{"compound": "reaction Ni(tmeda)Cl* → NiCl* + tmeda* on Ni/Si-terminated NiSi(111)", "system": "tmeda: tetramethylethylenediamine", "method": "rev-vdW-DF2", "Ni-N distance in the transition state (breaking bond) [Å]": 3.28, "magnitude of the transition state's imaginary frequency (rigid slab) [cm-1]": 56, "net Bader charge on the adsorbate in the transition state [e]": -0.75, "zero-point correction to the forward barrier [eV]": -0.07}
{"compound": "otherwise H-terminated Si(110)", "system": "reaction Si2H6(g) → Si2H5* + H* (dissociative adsorption) at two bonded surface atoms (bare Ge and bare Ge), slab model with a 1.25 nm² lateral cell", "method": "transition-state theory on HSE06-D3(BJ)//r²SCAN+rVV10 with a ωB97M-V cluster correction", "remark": "r2SCAN+rVV10 missed its lab check on barriers", "log10 of the rate constant of crossing the barrier in s⁻¹ (from the adsorbed state, 800 °C)": 8.4, "log10 of the rate constant of crossing the barrier in s⁻¹ (from the adsorbed state, 1000 °C)": 8.9}
{"compound": "Mo(C6H6)2 adsorbed on the hydroxylated α-Al2O3 (0001) surface (15.3 bridging OH nm⁻²)", "system": "intact molecule, surface coverage 0.73 nm^-2", "method": "r²SCAN+rVV10", "net Bader charge on the adsorbate [e]": 0.00, "vacuum level shift on adsorption [eV]": 0.06}
{"compound": "bare TiN(100) surface", "system": "reaction [C5H7O2]* + MoOF4 → F* + [C5H7O2]MoOF3* at a full inhibitor layer of acetylacetone (enol) (bound by Hacac → C5H7O2* + ½ H2; 3.4 per nm²), supercell area 1.78 nm², p_gas = 10 Pa", "method": "transition-state theory on rev-vdW-DF2//r²SCAN+rVV10", "remark": "not checked against measurements; each molecule is taken to wait as the bound ion; its electronic state is in doubt; the adsorbed precursor is ionized, so this holds only at about one per cell; with estimated vibrations", "log10 of the rate constant of the reaction from the adsorbed state in s⁻¹ (400 °C)": -1.9}
{"compound": "amorphous H12Si108 (a-Si:H, 10 at.% H)", "system": "one HCl molecule, at one cell's bottleneck, in a ring of 16 Si atoms, centred 1.29 Å from the nearest atom of the undisturbed glass, closest contact H to H 1.34 Å, at the transition state", "method": "r²SCAN+rVV10", "remark": "a learned potential made the glass; for the intact gas, which may also react with the glass", "harmonic wavenumber of the guest with the glass held still (highest mode) [cm-1]": 2350, "harmonic wavenumber of the guest with the glass held still (2nd highest mode) [cm-1]": 660, "harmonic wavenumber of the guest with the glass held still (3rd highest mode) [cm-1]": 410, "harmonic wavenumber of the guest with the glass held still (4th highest mode) [cm-1]": 240, "harmonic wavenumber of the guest with the glass held still (5th highest mode) [cm-1]": 180}
{"compound": "reaction of H3PO4 with Si(OH)2(NHSiH3)2 in aqueous solution to form SiH3(NH2) and Si(OH)2(NHSiH3)(OP(O)(OH)2)", "system": "in pure water, 1 M undissociated molecules, continuum solvation only", "method": "LC-ωPBE-D3(BJ)/SMD//B3LYP-D4", "remark": "checked against only a few measurements", "Gibbs energy of reaction at 25 °C [kJ/mol]": -29.5}
{"compound": "CuAl2", "space_group": "I4/mcm", "system": "0.2 at.% excess Al", "method": "RPBE + dilute-defect thermodynamics", "remark": "the same calculation in r2SCAN missed its lab check on diffusion in compounds", "effective activation energy at 300 °C of diffusion by the Al vacancy, formation plus migration (in the basal plane) [eV]": 1.87, "effective activation energy at 300 °C of diffusion by the Cu vacancy, formation plus migration (in the basal plane) [eV]": 1.56, "effective activation energy at 300 °C of diffusion by the Al antisite-vacancy pair, formation plus migration (in the basal plane) [eV]": 1.63, "effective activation energy at 300 °C of diffusion by the Al interstitial, formation plus migration (in the basal plane) [eV]": 1.78, "effective activation energy at 300 °C of diffusion by the Cu interstitial, formation plus migration (in the basal plane) [eV]": 2.48}
{"compound": "amorphous multicomponent oxide with In, Ga and Zn cations in a mole ratio of 1:3:6", "system": "Zn atom (bonded to 5 O; 3.28 Å from the defect) at an O vacancy holding two H (charge 0; as two H on metals; the missing O was bonded to 1 In, 1 Ga and 1 Zn; nearest metals Ga at 2.2 Å, Zn at 2.2 Å, In at 2.3 Å, Zn at 3.3 Å and Zn at 3.5 Å)", "method": "HSE06 on r²SCAN geometries", "remark": "such values missed their lab check; a learned potential made the glass", "quadrupole coupling C_Q of ⁶⁷Zn [MHz]": 20.9}
{"compound": "hydroxylated monoclinic ZrO2 (-111) surface with a bridging OH density of 4.5 nm⁻²", "system": "reaction Mo(MeCp)(CO)2(NO) → Mo(MeCp)(CO)(NO)* + CO (Mo(MeCp)(CO)2(NO) = dicarbonyl(methylcyclopentadienyl)(nitrosyl)molybdenum), 1.33 nm² of surface per supercell", "method": "ωB97M-V//r²SCAN+rVV10", "remark": "r2SCAN+rVV10 missed its lab check on barriers; a lower path may exist", "activation barrier (from the adsorbed state) [eV]": 0.84, "transition-state energy (relative to the separated reactants) [eV]": -0.34}
{"compound": "a-Si3N4 surface bearing 4.3 NH2 groups and 4.3 NH groups per nm²", "system": "reaction N-H* + Mo(MeCp)(CO)2(NO) → N-Mo(CO)2(NO)* + MeCpH (Mo(MeCp)(CO)2(NO) = dicarbonyl(methylcyclopentadienyl)(nitrosyl)molybdenum), 1.16 nm² of surface per supercell", "method": "optB88-vdW//r²SCAN+rVV10", "remark": "r2SCAN+rVV10 missed its lab check on barriers; its edge-sharing tetrahedra may be unusually reactive; one patch of a glass that a learned potential made; the slab has a lower form", "activation barrier (from the adsorbed state) [eV]": 1.45, "transition-state energy (relative to the separated reactants) [eV]": 0.45}
{"compound": "gas-phase protolysis Ru(EtCp)2 + HCl → Ru(EtCp)Cl + EtCpH", "system": "EtCpH: 1-ethylcyclopentadiene", "method": "r²SCAN-D4//ωB97X-D3(BJ)", "remark": "the same calculation in ωB97M-V missed its lab check on activation energies; the saddle lies below the separated products", "activation enthalpy at 298 K (from separated reactants, singlet path) [kJ/mol]": 111.3}
{"compound": "Al- and F-doped o-ZrO2 (Pca2₁), Al on 3.12% of cation sites and F on 1.56% of anion sites", "system": "unstressed, one Zr31AlO63F SQS, uniform polarization inversion, polar → tetragonal → reversed polar", "method": "HSE06 on r²SCAN+rVV10 geometries", "calculated band gap (at the transition state) [eV]": 5.71}
{"compound": "Mg-Hf co-doped wurtzite GaN with 12.5% Mg and 12.5% Hf on the cation sites", "system": "zero pressure, one Ga36Mg6Hf6N48 SQS", "method": "r2SCAN", "remark": "not checked against measurements", "longitudinal sound speed along c at open circuit [km/s]": 6.81}
{"compound": "Zr5Sn3C", "space_group": "P6_3/mcm, #193", "system": "after r2SCAN structural relaxation", "method": "HSE06", "mean Fermi velocity [×10⁵ m/s]": 3.59}
{"compound": "pristine Mo(110)", "system": "MoCl5 adsorbed on a full inhibitor layer of butylamine (bound by BuNH2 → C4H10N* + ½ H2; 5.9 per nm²), 1.54 nm² of surface per supercell", "method": "rev-vdW-DF2//r²SCAN+rVV10", "remark": "not checked against measurements; it binds more strongly between the inhibitors; the adsorbed precursor is ionized, so this holds only at about one per cell", "molecular adsorption energy (negative if bound) [eV]": -1.32}
{"compound": "iridium (Ir)", "space_group": "Fm-3m, #225", "system": "freestanding 0.89-nm-thick (111)-oriented thin film, 4-atomic-layer-thick film", "method": "RPBE on rescaled r²SCAN geometries", "density of states at the Fermi level [states/(eV atom)]": 1.08}
{"compound": "gas-phase ion-pair formation e⁻ + MoCl3(OEt) → MoCl2(OEt)⁺ + Cl⁻ + e⁻", "method": "ωB97M-V//ωB97X-D3(BJ)", "remark": "not checked against measurements", "thermochemical threshold energy at 0 K [eV]": 7.69}
{"compound": "clean C54-TiSi2(001)", "system": "reaction Ru(cymene)(chd) → Ru(chd)* + cymene* (Ru(cymene)(chd) = (1,3-cyclohexadiene)(p-cymene)ruthenium), 1.57 nm² of surface per supercell", "method": "r²SCAN+rVV10", "remark": "other bonds change too; the saddle covers only part of the step; the saddle may be that of another motion; the slab has a lower form", "Ru-C distance at the transition state (a bond that the reaction breaks, shortest of 6) [Å]": 2.30, "Ru-C distance at the transition state (a bond that the reaction breaks, longest of 6) [Å]": 4.06, "lower bound on the transition state's imaginary frequency [cm-1]": 46}
{"compound": "gaseous GeCl(OEt)⁻", "system": "doublet, anion of: chloro(ethoxo)germanium", "method": "ωB97X-D3(BJ)", "Ge-Cl distance [Å]": 2.368, "Ge-O distance [Å]": 1.858, "Cl-Ge-O angle [degrees]": 97}
{"compound": "transition state of the gas-phase reaction HfCp2Cl2 + cyclo[NHSiH2NHSiH2] → Hf(cyclo[NSiH2NHSiH2])Cp2Cl + HCl", "system": "singlet path; second reactant: a molecular model of a silazane ring of two Si; surface modeled: silicon nitride", "method": "ωB97X-D3(BJ)", "H-Cl distance (forming bond) [Å]": 1.47, "H-Cl Mayer bond order (forming bond)": 0.64}
{"compound": "a-Al2O3 between two Mo(110) contacts (6.2 extra O/nm²)", "system": "Al atom (bonded to 4 O at 1.80 to 1.96 Å and 2 Mo at 2.70 to 2.78 Å; 1.6 Å from the defect's centre; 2.4 Å into the amorphous Al2O3 from the electrode's outer plane) at an O vacancy (1.2 Å outside the electrode's outer plane) in a stack", "method": "LAK ΔSCF on r²SCAN geometries", "remark": "atoms' shifts narrowly missed their lab check; one small model of the interface; the stack has a lower, rebuilt form; the frozen core made Al's shifts 12% off in test molecules", "core-level Al 2p binding-energy shift (relative to the same atom without the defect) [eV]": -0.82}
{"compound": "aluminum nitride (AlN)", "system": "diffusion of interstitial ruthenium, path: the lowest for long-range travel within one plane, charge +2", "method": "PBEsol", "remark": "a rival form or path lies close; not checked against measurements", "lowest principal value of the saddle's elastic dipole less the ground state's orientation average (positive if it expands the crystal) [eV]": -2.5, "middle principal value of the saddle's elastic dipole less the ground state's orientation average (positive if it expands the crystal) [eV]": 7.0, "highest principal value of the saddle's elastic dipole less the ground state's orientation average (positive if it expands the crystal) [eV]": 17.9}
{"compound": "silicon (Si)", "system": "substitutional zinc impurity next to interstitial hydrogen, charge 0, spin 1/2, about C1 symmetry, nucleus: Si with 3 Si at 2.32 to 2.35 Å and 1 Zn at 2.39 Å, with the most spin", "method": "r²SCAN on HSE06 geometries", "remark": "probably depends on the cell's size", "net spin on the atom (in its Voronoi cell) [electrons]": 0.138}
{"compound": "isolated ZnO(10-10) slab of 6 cation planes built from the P6_3mc wurtzite phase", "system": "2 by 1 cell, each surface having taken up 5 H2O for every 34 Å²", "method": "r²SCAN+rVV10", "remark": "not checked against measurements", "mean cation Bader charge in cation layer 1 (counted from the surface, mean of both faces) [e]": 1.28, "mean cation Bader charge in cation layer 2 (counted from the surface, mean of both faces) [e]": 1.27, "mean cation Bader charge in cation layer 3 (counted from the surface, mean of both faces) [e]": 1.27}